Computed values

Compound, Space group, Functional, Plasma frequency [eV], Root-mean-square Fermi velocity [×10⁵ m/s], λ × ρ0 [×10⁻¹⁶ Ω m²], Lowest plasma frequency ωp [eV], Maximum Drude plasma frequency [eV], ρλ product along the best axis [×10⁻¹⁶ Ω m²]
La-Pd-Pt-Ga compound LaPdPtGa, "P-6m2, hexagonal", DFT-r2SCAN, 4.65, 6.28, 15.3, 3.61, 5.08, 13.1
Fe2AsP, "Pmc21, orthorhombic", DFT-r2SCAN, 1.05, 2.38, 118, 0.92, 1.12, 94.3
ThRuH3 (thorium ruthenium hydride), "Cmcm, orthorhombic", DFT-r2SCAN, 3.51, 6.25, 26.3, 0.74, 5.93, 9.30
Sc5W2C7 (scandium tungsten carbide), "Cmmm, orthorhombic", DFT-r2SCAN, 2.53, 3.95, 34.8, 1.34, 2.99, 25.0
Sc6BSe5, "C2/m, monoclinic", DFT-r2SCAN, 3.47, 4.31, 18.3, 3.35, 3.61, 16.4
Sc2Ru5GeB2, "P4/mbm, tetragonal", DFT-r2SCAN, 3.70, 2.91, 12.4, 2.60, 5.26, 7.15
Y-Ni-Zn compound Y2NiZn3, "Pmm2, orthorhombic", DFT-r2SCAN, 4.65, 4.77, 11.5, 4.18, 5.12, 9.63
Hf3CuAl3Si2 (hafnium copper aluminum silicide), "P-62m, hexagonal", DFT-r2SCAN, 1.76, 3.33, 56.3, 1.74, 1.77, 55.0